1. a Si vacancy with added 3 H near the interface of SiO2 on 4H-SiC(11-20), 2.3 Å into the 4H-SiC from interface 1: r2SCAN meta-GGA (remark: one site in one model; shallow levels aren't counted) stable charge with the Fermi level at the VBM of 4H-SiC 0.00 e, stable charge with the Fermi level at the CBM of 4H-SiC -1 e